Computed values

2H-WSe$_2$, point defect In$_{\mathrm{W}}$; r²SCAN+rVV10 with HSE06 band edges (remark: such peaks were too low in GaN; this method missed its lab check on levels); luminescence band maximum for radiative capture of an electron by the defect with charge 0 0.79 eV
orthorhombic Ta$_3$N$_5$, point defect Ti$_{\mathrm{i}}$; r²SCAN with HSE06 band edges (remark: a lower state may be missing; a charge may not be stable; such peaks were too low in GaN); PL band maximum ħω_max for radiative capture of a VBM hole in charge state +3 0.89 eV
alpha-quartz SiO$_2$ (P3$_2$21, No. 154), point defect Sn$_{\mathrm{Si}}$; r²SCAN with HSE06 band edges (remark: a charge may not be stable; such peaks were too low in GaN); PL band maximum ħω_max for radiative capture of a VBM hole in charge state -1 4.12 eV
α-quartz GeO2 (P3121), B on Ge's site; r²SCAN with HSE06 band edges + a polaron self-interaction correction (remark: such peaks were too low in GaN; this method missed its lab check on levels); luminescence band maximum for radiative capture of an electron by the defect with charge 0 1.83 eV
CdI2-type HfS$_2$, point defect W$_{\mathrm{Hf}}$; r²SCAN+rVV10 with HSE06 band edges (remark: such peaks were too low in GaN); luminescence band maximum for radiative capture of an electron by the defect with charge +1 0.65 eV
ferroelectric orthorhombic ZrO$_2$, point defect N$_{\mathrm{i}}$; r²SCAN with HSE06 band edges (remark: a lower state may be missing; such peaks were too low in GaN); luminescence band maximum for radiative capture of an electron by the defect with charge 0 1.70 eV
rock-salt MgO, point defect Cu$_{\mathrm{Mg}}$; r²SCAN with HSE06 band edges (remark: such peaks were too low in GaN; this method missed its lab check on levels); PL band maximum ħω_max for radiative capture of a VBM hole in charge state -1 2.61 eV
HfSiO$_4$ (I4$_1$/amd, No. 141), point defect P$_{\mathrm{i}}$; r²SCAN with HSE06 band edges (remark: a lower state may be missing; such peaks were too low in GaN); luminescence band maximum for radiative capture of an electron by the defect with charge +2 2.52 eV
Si$_2$CN$_4$ (Aea2, No. 41), point defect Ga$_{\mathrm{Si}}$; r²SCAN with HSE06 band edges + a polaron self-interaction correction (remark: such peaks were too low in GaN; this method missed its lab check on levels); luminescence band maximum for radiative capture of an electron by the defect with charge 0 3.67 eV
beta-Si$_3$N$_4$, point defect O$_{\mathrm{N}}$, on the 2c site with 3 Si neighbours at a mean 1.73 Å; r²SCAN with HSE06 band edges (remark: such peaks were too low in GaN; this method missed its lab check on levels); PL band maximum ħω_max for radiative capture of a VBM hole in charge state -1 2.81 eV
α-Al2O3 (R-3c), Rh on Al's site; r²SCAN with HSE06 band edges (remark: such peaks were too low in GaN); PL band maximum ħω_max for radiative capture of a VBM hole in charge state -1 4.09 eV
zinc-blende GaAs (F-43m, No. 216), point defect W$_{\mathrm{i}}$; r²SCAN with HSE06 band edges (remark: a lower state may be missing; such peaks were too low in GaN); PL band maximum ħω_max for radiative capture of a VBM hole in charge state 0 0.64 eV
trigonal LiNbO$_3$, point defect Mo$_{\mathrm{i}}$; r²SCAN with HSE06 band edges (remark: a lower state may be missing; an unsure finite-size correction; a charge may not be stable; the guest may have taken a host atom's site; such peaks were too low in GaN); PL band maximum ħω_max for radiative capture of a VBM hole in charge state +5 1.61 eV
4H-SiC (P6$_3$mc, No. 186), point defect Au$_{\mathrm{i}}$; r²SCAN with HSE06 band edges (remark: a lower state may be missing; a charge may not be stable; such peaks were too low in GaN); PL band maximum ħω_max for radiative capture of a VBM hole in charge state 0 1.20 eV
cubic Sc$_2$O$_3$ (Ia-3, No. 206), point defect Al$_{\mathrm{Sc}}$, on the 8a site with 6 O neighbours at a mean 2.12 Å; r²SCAN with HSE06 band edges + a polaron self-interaction correction (remark: such peaks were too low in GaN); luminescence band maximum for radiative capture of an electron by the defect with charge +1 3.89 eV
paratellurite (TeO$_2$), point defect Cl$_{\mathrm{O}}$; r²SCAN with HSE06 band edges (remark: such peaks were too low in GaN; this method missed its lab check on levels); PL band maximum ħω_max for radiative capture of a VBM hole in charge state -1 1.71 eV
tetragonal perovskite PbTiO$_3$, point defect Ru$_{\mathrm{Ti}}$; r²SCAN with HSE06 band edges (remark: such peaks were too low in GaN); luminescence band maximum for radiative capture of an electron by the defect with charge +1 1.21 eV
sinoite (Si$_2$ON$_2$), point defect Co$_{\mathrm{Si}}$; r²SCAN with HSE06 band edges (remark: such peaks were too low in GaN; this method missed its lab check on levels); PL band maximum ħω_max for radiative capture of a VBM hole in charge state -2 3.25 eV
tetragonal HfO$_2$, point defect C$_{\mathrm{O}}$; r²SCAN with HSE06 band edges (remark: an unsure finite-size correction; such peaks were too low in GaN); PL band maximum ħω_max for radiative capture of a VBM hole in charge state +5 1.21 eV
beta-Ga$_2$O$_3$ (C2/m, No. 12), point defect Cr$_{\mathrm{Ga}}$, on the 4i site with 6 O neighbours at a mean 2.00 Å; r²SCAN with HSE06 band edges (remark: such peaks were too low in GaN; this method missed its lab check on levels); luminescence band maximum for radiative capture of an electron by the defect with charge +1 1.68 eV
hexagonal La$_2$O$_3$, point defect Ni$_{\mathrm{i}}$; r²SCAN with HSE06 band edges (remark: a lower state may be missing; such peaks were too low in GaN); luminescence band maximum for radiative capture of an electron by the defect with charge +2 1.44 eV
trigonal Te, point defect Ti$_{\mathrm{i}}$; r²SCAN+rVV10 with HSE06 band edges (remark: an unsure finite-size correction; a lower state may be missing; a charge may not be stable; such peaks were too low in GaN; this method missed its lab check on levels); luminescence band maximum for radiative capture of an electron by the defect with charge +2 0.27 eV
wurtzite GaN (P63mc), Cr on Ga's site; r²SCAN with HSE06 band edges (remark: such peaks were too low in GaN; this method missed its lab check on levels); PL band maximum ħω_max for radiative capture of a VBM hole in charge state 0 1.78 eV
diamond cubic Si, point defect W$_{\mathrm{i}}$; r²SCAN with HSE06 band edges (remark: a lower state may be missing; such peaks were too low in GaN); luminescence band maximum for radiative capture of an electron by the defect with charge +1 0.64 eV